{"compound": "cubic antiperovskite Na₃HTe", "method": "hybrid DFT (HSE06)", "calculated Eg [eV]": 3.52}
{"compound": "perovskite TiYO₃", "space_group": "Pnma, no. 62", "method": "HSE06+D3", "formation energy from the elements [eV/atom]": -3.51}
{"compound": "RbNiFeF6", "space_group": "P-6m2", "method": "DFT (r2SCAN)", "magnetic moment per atom [μB per atom]": 0.00}
{"compound": "RuFeKO₄", "space_group": "I4̄, no. 82", "method": "DFT (PBE)", "V/N [Å^3/atom]": 17.9}